DFT results

PBEsol on r²SCAN geometries gives the (111) lamella of four hexagonal-stacked layers in aluminum antimonide (AlSb) (F-43m) (both interfaces combined) a step in an electron's potential energy across the fault (going towards the cation face) of 0.017 eV.